First-principles data

Compound; Symmetry; Functional; Result
tetragonal Zn2IrMgSr; P4/mmm; r²SCAN; "electric field gradient Vzz at Ir 16.5 ×10²¹ V/m²; Ir-site field-gradient asymmetry parameter 0.00; modulus of the iridium nuclear quadrupole coupling e²Qq/h 325 MHz; highest Ir NQR frequency 162 MHz"
rhombohedral Pt3SrBa3; R-3; r²SCAN; "electric field gradient Vzz at Pt -13.9 ×10²¹ V/m²; Pt-site field-gradient asymmetry parameter 0.62"
tetragonal Cu2PtPd; P4/mmm; r²SCAN; "electric field gradient Vzz at Pd -0.74 ×10²¹ V/m²; modulus of the palladium nuclear quadrupole coupling e²Qq/h 11.8 MHz; highest Pd NQR frequency 3.55 MHz; electric field gradient Vzz at Pt 0.96 ×10²¹ V/m²; Pt-site field-gradient asymmetry parameter 0.00"
rhombohedral IrAgLa2O6; R-3; r²SCAN; "electric field gradient Vzz at Ir -29.4 ×10²¹ V/m²; Ir-site field-gradient asymmetry parameter 0.08; modulus of the iridium nuclear quadrupole coupling e²Qq/h 579 MHz; highest Ir NQR frequency 290 MHz"
monoclinic In2Au2Ba; C2/m; r²SCAN; "electric field gradient Vzz at Au 20.7 ×10²¹ V/m²; Au-site field-gradient asymmetry parameter 0.74"
tetragonal In7Pt2Zr; I4/mmm; r²SCAN; "electric field gradient Vzz at Pt 1.22 ×10²¹ V/m²; Pt-site field-gradient asymmetry parameter 0.00"
tetragonal IrCs2BrCl5; I4mm; r²SCAN+rVV10; "electric field gradient Vzz at Cs 1.66 ×10²¹ V/m²; Cs-site field-gradient asymmetry parameter 0.68; modulus of the cesium nuclear quadrupole coupling e²Qq/h 0.137 MHz; highest Cs NQR frequency 0.028 MHz; electric field gradient Vzz at Ir 34.5 ×10²¹ V/m²; Ir-site field-gradient asymmetry parameter 0.40"
tetragonal IrRh; I4_1/amd; r²SCAN; "electric field gradient Vzz at Rh 0.06 ×10²¹ V/m²; electric field gradient Vzz at Ir -1.39 ×10²¹ V/m²; Ir-site field-gradient asymmetry parameter 0.00; modulus of the iridium nuclear quadrupole coupling e²Qq/h 27.4 MHz; highest Ir NQR frequency 13.7 MHz"
Sm3Os4Ge13; Pm-3n; r²SCAN; "electric field gradient Vzz at Os 4.81 ×10²¹ V/m²; Os-site field-gradient asymmetry parameter 0.00; modulus of the osmium nuclear quadrupole coupling e²Qq/h 100 MHz; highest Os NQR frequency 50.1 MHz"
orthorhombic Au2Pt2Sr3Ge4; Immm; r²SCAN; "electric field gradient Vzz at Pt 11.4 ×10²¹ V/m²; Pt-site field-gradient asymmetry parameter 0.07; electric field gradient Vzz at Au 35.9 ×10²¹ V/m²; Au-site field-gradient asymmetry parameter 0.31; modulus of the gold nuclear quadrupole coupling e²Qq/h 474 MHz; highest Au NQR frequency 241 MHz"
monoclinic Au4CaGe2; C2/m; r²SCAN; "electric field gradient Vzz at Au -22.6 ×10²¹ V/m²; Au-site field-gradient asymmetry parameter 0.11"
monoclinic Os2HgF11; C2/m; r²SCAN; "electric field gradient Vzz at Hg -4.95 ×10²¹ V/m²; Hg-site field-gradient asymmetry parameter 0.40; modulus of the mercury nuclear quadrupole coupling e²Qq/h 46.4 MHz; highest Hg NQR frequency 23.8 MHz"
Ba3LuRuIrO9; P63mc; r²SCAN; "electric field gradient Vzz at Ir 38.5 ×10²¹ V/m²; Ir-site field-gradient asymmetry parameter 0.10; modulus of the iridium nuclear quadrupole coupling e²Qq/h 760 MHz; highest Ir NQR frequency 381 MHz"
tetragonal PtPd3Ca4; P4/mmm; r²SCAN; "electric field gradient Vzz at Pt -0.10 ×10²¹ V/m²; Pt-site field-gradient asymmetry parameter 0.00"
monoclinic La3PN; P2_1/m; r²SCAN+rVV10; "electric field gradient Vzz at P -1.16 ×10²¹ V/m²; P-site field-gradient asymmetry parameter 0.31; electric field gradient Vzz at N -1.83 ×10²¹ V/m²"
tetragonal Au2MgSc2; P4/mbm; r²SCAN; "electric field gradient Vzz at Au 22.4 ×10²¹ V/m²; Au-site field-gradient asymmetry parameter 0.58; modulus of the gold nuclear quadrupole coupling e²Qq/h 296 MHz; highest Au NQR frequency 156 MHz"